First-principles data

rhombohedral Pb₃Bi₂Po₂S₄(0001) in R3̄m, rhombohedral was studied in r²SCAN+rVV10, where its surface energy equals 0.18 J/m^2.
Within r²SCAN, TmTaO4 in P2/c is found to have a cell volume per atom of 11.8 Å^3/atom.